First-principles data

formula  symmetry  system  method  distance between Mn and its nearest neighbor As in the +2 charge state [Å]  distance between Mn and its nearest neighbor As in the +1 charge state [Å]  distance between Mn and its nearest neighbor As in the 0 charge state [Å]
CuAu-ordered Ga₀.₅Al₀.₅As  No. 115  manganese interstitial (Mnᵢ), chemically ordered alloy  r²SCAN  2.50  2.43  2.36